When LaPt5 (No. 191) ((0001) plane strained biaxially by +1.5%) is calculated with DFT (PBE), the energy relative to the unstrained cell is 8.395 meV/atom and the mean in-plane stress, positive in tension is 4.326 GPa. When GeO3Ti (No. 221) is calculated with WC, the calculated band gap is 2.0 eV.